| crystal | symmetry | system | theory | result | expt. |
|---|---|---|---|---|---|
| GeBi2Te4 | R-3m | - | HSE06 | calculated band gap 0.89 eV | band gap = 0.18 eV |
| (10-10)-oriented TaMoN2 surface | P-3m1 | 7.4 Å film | PBE | work function 4.41 eV | - |